hexagonal Au$_5$Ta (P$\bar{6}$2m) | EAM (force field) | bulk modulus: 150 GPa
tetragonal InNi$_2$MnN (P4/mmm) | BLYP (remark: doubtful: the run may have ended in a false, metastable or unconverged electronic or spin state) | magnetic moment per atom: 0.2 μB per atom
monoclinic C$_2$N$_2$O$_6$S$_2$ (C2/c), P = 3 GPa | r2SCAN+D3(BJ) | largest N–ligand distance in the first coordination shell: 1.278 Å | volume change: -12.08 %
orthorhombic C$_{10}$H$_6$N$_4$O$_4$ (Fmmm), P = 1 GPa | HSE06+D3(BJ) | lowest zone-center optical phonon frequency (negative if imaginary): 89.46 cm-1
ordered MnGaAl$_{0.5}$In$_{0.5}$ (Amm2, No. 38) | PBEsol+DMFT | max. long-lived d moment (PM state): 1.504 μB | largest unscreened (instantaneous) d-shell local moment: 2.393 μB | quasi-particle mass in units of the bare band mass: 3.335
tetragonal CuGd$_2$O$_4$ (I4/mmm), P = 8 GPa | DFT-PBEsol | magnetic moment per atom: 2.0 μB per atom
tetragonal RuScNa$_2$O$_6$ (P4/mmm), P4/mmm ordered phase, 67% dissimilar pairs | hybrid DFT (HSE06) | calculated E$_{gap}$: 0.0 eV
monoclinic WMoZrO$_8$ (Cm), P = 6 GPa | hybrid DFT (HSE06) | calculated E$_{gap}$: 4.5 eV
La4Au3Li (Pmm2) | DFT-PBEsol | atomic volume: 27 Å³ per atom
monoclinic Al$_3$InO$_6$ (C2/m) | DFT (r2SCAN) | CBM effective mass: 0.37 mₑ
trigonal ZnLiNaTe$_2$ (P3m1), biaxially strained by +3% in the (0001) plane | ωB97X | calculated minimum vertical band gap: 5.597 eV
Cr3N2 (R-3c) | DFT (r2SCAN) | ΔE$_f$: -0.3 eV/atom